Simulation summary

Formula & Space group & Method & Bulk modulus (Reuss bound) at 300 K calculated with r²SCAN [GPa] \\
\hline
MnAg$_{4}$ & #87 & r2SCAN, Reuss's bound at 300 K & 92.6 \\
Eu$_{2}$Cu$_{3}$Ag$_{6}$In$_{8}$ & #166 & r2SCAN, Reuss's bound at 300 K & 67.9 \\
sodalite-type Mg$_{4}$P$_{6}$N$_{12}$S & - & r2SCAN, Reuss's bound at 300 K & 149.0 \\
Y$_{2}$Ir$_{3}$Al & #166 & r2SCAN, Reuss's bound at 300 K & 165.4 \\
Ta$_{3}$Ir$_{4}$Al & #123 & r2SCAN, Reuss's bound at 300 K & 275.8 \\
CaPdO$_{3}$ & #63 & r2SCAN, Reuss's bound at 300 K & 151.6 \\
ScGaS$_{3}$ & #169 & r2SCAN, Reuss's bound at 300 K & 25.7 \\
Al$_{7}$BN$_{8}$ & #8 & r2SCAN, Reuss's bound at 300 K & 214.1 \\